Computed values

| Compound | Space group | System | Method | Remark | ¹³C Fermi contact term a [MHz] | Axial component b of the carbon-13 hyperfine tensor (A∥ = a + 2b) [MHz] | Site spin magnetisation (Voronoi-cell integration) [electrons] |
|---|---|---|---|---|---|---|---|
| 4H-carborundum | P63mc, hexagonal | point defect Ir_i, 4H polytype, charge 0, spin 1/2, about C1 symmetry, nucleus: C with 4 Si at 1.82 to 2.06 Å and 1 Ir at 2.15 Å, 3.36 Å from the atom with the most spin | DD-PBE0 on HSE06 geometries | - | 0.44 | 6.44 | 0.064 |
| cubic diamond (carbon) | - | point defect S_C, charge -1, spin 1/2, about C2v symmetry, nucleus: C with 3 C at 1.52 to 1.53 Å and 1 S at 1.79 Å, 1.79 Å from the atom with the most spin, mean of 2 alike | DD-PBE0 on HSE06 geometries | probably depends on the cell's size | 158 | 7.56 | 0.085 |